We ran DFT-LDA on La₈Se₃O [#8] and found that its near-Fermi-level density of states (DOS, window half-width ≈ 0.4 eV) is 1.186 states/eV per atom.
We ran HISS on ZrTiSi [P4/nmm] and found that its near-Fermi-level density of states (DOS, window half-width ≈ 0.4 eV) is 0.575 states/eV per atom.
We ran r²SCAN on MoW5Pt2 [C2/m] and found that its near-Fermi-level density of states (DOS, window half-width ≈ 0.4 eV) is 0.712 states/eV per atom, its highest zone-center phonon frequency of the computed cell is 241.2 1/cm and its alloy formation enthalpy from the P2/m parent compounds Mo₃Pt and W₃Pt is 5.206 meV atom⁻¹.
In experiments on Au2Mn (tetragonal, I4/mmm), the ordered moment is 3.04 μB (for Mn, 290 K). When intermetallic Au₂Mn [#12] is calculated with HISS, the near-Fermi-level density of states (DOS, window half-width ≈ 0.4 eV) is 0.295 states/eV per atom, the DOS spin polarization near EF is -18.52 % and the largest local spin magnetic moment μ_spin is 4.527 μB.
When intermetallic TaVCu₆Zn₄ [#139] (at a pressure of 15 GPa) is calculated with HSE (remark: doubtful: it relaxed to a cell whose proportions differ from the given one's by over 8%), the near-Fermi-level density of states (DOS, window half-width ≈ 0.4 eV) is 0.329 states/eV per atom.
When HfZr2BC [C2/c] is calculated with optB88-vdW, the near-Fermi-level density of states (DOS, window half-width ≈ 0.4 eV) is 0.538 states/eV per atom and the alloy formation enthalpy from the Immm parent compounds HfZr₂C₂ and HfZr₂B₂ is -3.675 meV atom⁻¹.
We ran GGA-PBEsol on intermetallic Ni₄In₅Sn₃ [#215] (remark: doubtful: the k-mesh, or the interpolation on it, may be too coarse) and found that its near-Fermi-level density of states (DOS, window half-width ≈ 0.4 eV) is 0.454 states/eV per atom.
When SrSnAs [P21/m] is calculated with vdW-DF2, the near-Fermi-level density of states (DOS, window half-width ≈ 0.4 eV) is 0.500 states/eV per atom.
In the lab, MnPd (CuAuI type, P4/mmm) shows an ordered moment of 4.4 μB (for Mn, 298 K, neutron diffraction). We ran r²SCAN on CuAu-I-type MnPd and found that its near-Fermi-level density of states (DOS, window half-width ≈ 0.4 eV) is 0.323 states/eV per atom and its largest local spin magnetic moment μ_spin is 4.246 μB.
When ZrSi [Cmcm] is calculated with MS-B86bl, the near-Fermi-level density of states (DOS, window half-width ≈ 0.4 eV) is 0.404 states/eV per atom.
When intermetallic Hf₂ScCu₃Al₆ [#12] is calculated with WC, the near-Fermi-level density of states (DOS, window half-width ≈ 0.4 eV) is 0.407 states/eV per atom.
When intermetallic HfZr₅Rh₄Cu₂ [#107] ((110) biaxial strain, ε = +4.5%) is calculated with r²SCAN, the near-Fermi-level density of states (DOS, window half-width ≈ 0.4 eV) is 0.838 states/eV per atom, the ΔE vs. the undeformed cell is 22.15 meV atom⁻¹ and the mean in-plane stress σ∥ (positive = tensile) is 4.694 GPa.